Calculated properties

Compound & Symmetry & Method & Result & lab value \\
\hline
CsTaF6 & R-3 & r2SCAN meta-GGA & calculated density 4.89 g/cc; energy relative to competing phases -64 meV/atom; cohesive energy E$_c$ 5.28 eV atom⁻¹ & - \\
KLi$_2$AlF$_6$ & R$\bar{3}$, #148 & r2SCAN meta-GGA & calculated density 2.47 g/cc; energy relative to competing phases 21 meV/atom; cohesive energy E$_c$ 4.75 eV atom⁻¹ & - \\
BaMnO$_2$ & I$\bar{4}$2d, #122 & r²SCAN+rVV10 & calculated density 5.77 g/cc; energy relative to competing phases 117 meV/atom; cohesive energy E$_c$ 5.21 eV atom⁻¹ & - \\
Mn$_2$Pd & Pnma, #62 & r2SCAN meta-GGA & calculated density 8.11 g/cc; energy relative to competing phases 31 meV/atom; cohesive energy E$_c$ 3.85 eV atom⁻¹; density of states at the Fermi energy 0.54 per eV per atom & - \\
NiRh & P4/mmm, #123 & DFT (PBEsol) & calculated density 11.17 g/cc; density of states at the Fermi energy 1.49 per eV per atom & - \\
ordered Cs$_{0.2}$Li$_{0.8}$Cl & Cmcm, #63 & DFT (PBE) & calculated density 2.35 g/cc; energy relative to competing phases 27 meV/atom; cohesive energy E$_c$ 3.31 eV atom⁻¹ & - \\
KMnVO$_4$ & P321, #150 & r²SCAN+U & calculated density 3.04 g/cc; energy relative to competing phases -11 meV/atom & - \\
Au$_2$SnBr$_8$ & C2/m, #12 & rev-vdW-DF2 & calculated density 5.47 g/cc; energy relative to competing phases 74 meV/atom & - \\
FeRh$_4$ & I4/m, #87 & r2SCAN meta-GGA & calculated density 11.49 g/cc; cohesive energy E$_c$ 5.35 eV atom⁻¹; density of states at the Fermi energy 1.08 per eV per atom & - \\
iron trichloride (FeCl$_3$) & C2/c, #15 & r²SCAN+U+rVV10 & calculated density 2.78 g/cc; energy relative to competing phases 62 meV/atom & FeCl3 (R-3): density = 2.898 g/cm³ (298 K) \\
double perovskite NaBa$_2$ReO$_6$ & - & r²SCAN+rVV10 & calculated density 6.85 g/cc; energy relative to competing phases -107 meV/atom; cohesive energy E$_c$ 5.67 eV atom⁻¹ & - \\
BaTiFeH$_6$ & P$\bar{6}$m2, #187 & r2SCAN meta-GGA & calculated density 3.97 g/cc; energy relative to competing phases 96 meV/atom; cohesive energy E$_c$ 3.18 eV atom⁻¹; density of states at the Fermi energy 0.11 per eV per atom & - \\